Calculated properties

According to PBEsol on HSE06 geometries, the Mg-Ta pair (MgZr–TaZr) in monoclinic zirconium dioxide [P21/c] (charge -2, spin 1/2, about C1 symmetry, nucleus: Ta with 7 O at 2.00 to 2.25 Å, part of the defect and with the most spin) (remark: transition-metal guests' couplings missed their lab check; the orbital term is left out, and may be large; the isotropic part lacks core polarization) has a ¹⁸¹Ta anisotropic hyperfine parameter b (A∥ = a + 2b) of -49.2 MHz.
According to HSE06, the Ca-Ta pair (CaHf–TaHf) in monoclinic hafnia [P21/c] (charge -2, spin 1/2, about C1 symmetry, nucleus: Ta with 7 O at 1.96 to 2.26 Å, part of the defect and with the most spin) (remark: transition-metal guests' couplings missed their lab check; the orbital term is left out, and may be large; the isotropic part lacks core polarization; in a test radical the isotropic part was over 25% off the all-electron value) has a ¹⁸¹Ta anisotropic hyperfine parameter b (A∥ = a + 2b) of -71.3 MHz.